Calculated properties

Formula	Space group	Case	Functional	Remark	Result
monoclinic HfO2	P21/c	interstitial H next to interstitial O, charge +1, on the O site with 3 Hf at 2.04 to 2.14 Å, atom: O with 1 O at 1.50 Å and 3 Hf at 2.20 to 2.21 Å, bonded to the defect's own O	r²SCAN ΔSCF	such values missed their lab check	O 1s core-level shift relative to the same site in the perfect crystal 2.86 eV; O 1s core-level shift with respect to the site-averaged pristine bulk value 2.62 eV; initial-state O 1s binding-energy shift with respect to the corresponding site in the pristine crystal 2.80 eV; screening contribution to the O 1s binding-energy shift with respect to the corresponding site in the pristine crystal 0.06 eV
amorphous In-Ga-Zn oxide (In:Ga:Zn = 1:2:1)	-	O atom (neighbours Ga at 1.91 Å (which has 5 O), Ga at 1.94 Å (4 O), Zn at 2.04 Å (4 O), In at 2.14 Å (6 O)), defect-free, quenched sample 4	HSE06 ΔSCF on r²SCAN geometries	not checked against measurements; a learned potential made the glass	O 1s binding energy relative to the average for oxygen in the defect-free film 0.76 eV
amorphous SiO₂ surface with OH at an areal density of 4.1 nm⁻²	-	O atom (in a molecule with no bond to the surface; bonded to C and Si; accepting an H bond from O) of intact adsorbed SiMe3(OMe), coverage 0.69 × 10¹⁴ cm⁻²	PBEsol ΔSCF on r²SCAN+rVV10 geometries	not checked against measurements; one small patch, and a learned potential made the glass; the surface is metastable, as it has a lower form	core-level O 1s binding-energy shift (relative to O bonded to C and Si in gaseous SiMe3(OMe)) 0.06 eV
amorphous InGaZnO4 of low density (5.24 g/cm³)	-	O atom (neighbours Ga at 1.84 Å (which has 4 O), Zn at 1.90 Å (4 O), In at 2.09 Å (5 O); 3.32 Å from the defect) at an O vacancy holding one H (charge -1; as H on metal; the missing O was bonded to 1 In, 1 Ga and 1 Zn; nearest metals Zn at 1.5 Å, Ga at 1.9 Å, In at 2.2 Å, Zn at 2.7 Å and In at 3.1 Å)	LAK ΔSCF on r²SCAN geometries	not checked against measurements; a learned potential made the glass; metals trap two of the electrons, and in HSE06 such forms are almost never as stable as charge +1; without the cell's charged background, about 0.2 eV higher per unit of positive charge	O 1s binding energy relative to the average for oxygen in the defect-free film 0.06 eV